Simulation summary

[r2SCAN+rVV10] O-deficient, Co-doped monoclinic ZrO2 (P21/c), 6.25% of cation sites holding Co and 3.12% of O sites empty for charge neutrality, 0 GPa, Zr30Co2O62 quasirandom supercell, single configuration: average QTAIM atomic charge of Co = 1.36 e, average QTAIM atomic charge of Zr = 2.68 e, average QTAIM atomic charge of O = -1.34 e
[r2SCAN+rVV10] antipolar orthorhombic (Pbca) Hf0.5Zr0.5O2 with Co on 6.25% of the cation sites and compensating vacancies on 3.12% of the O sites, stress-free, one quasi-random Hf15Zr15Co2O62 cell: average QTAIM atomic charge of Co = 1.36 e, average QTAIM atomic charge of Hf = 2.72 e, average QTAIM atomic charge of Zr = 2.69 e, average QTAIM atomic charge of O = -1.35 e
[r2SCAN+rVV10] tetragonal P42/nmc HfO2 with Co substituting 6.25% of the cation sites and charge-compensating vacancies on 3.12% of the O sites, 0 GPa, Hf30Co2O62 quasirandom supercell, single configuration (remark: the tetragonal cell is distorted, and is tetragonal only on average): average QTAIM atomic charge of Co = 1.38 e, average QTAIM atomic charge of Hf = 2.73 e, average QTAIM atomic charge of O = -1.37 e
[r2SCAN+rVV10] polar orthorhombic (Pca21) Hf0.5Zr0.5O2 with Co on 9.38% of the cation sites and compensating vacancies on 4.69% of the O sites, 0 GPa, Zr15Hf14Co3O61 quasirandom supercell, single configuration: average QTAIM atomic charge of Co = 1.37 e, average QTAIM atomic charge of Hf = 2.71 e, average QTAIM atomic charge of Zr = 2.69 e, average QTAIM atomic charge of O = -1.35 e
[r2SCAN+rVV10] cobalt-doped HfO2, antipolar orthorhombic phase (Pbca), 3.12% of cation sites doped, 1.56% of oxygen sites vacant as compensation, 0 GPa, Hf31CoO63 quasirandom supercell, single configuration: average QTAIM atomic charge of Co = 1.36 e, average QTAIM atomic charge of Hf = 2.73 e, average QTAIM atomic charge of O = -1.36 e